DFT results

isolated Ti atom on free-standing monolayer 1H-MoS₂ with one Nb-for-Mo substitution, at the highest point of the minimum-energy path through the sheet; r2SCAN+rVV10; shortest Ti-Nb distance 2.81 Å; deformation energy of the sheet 6.89 eV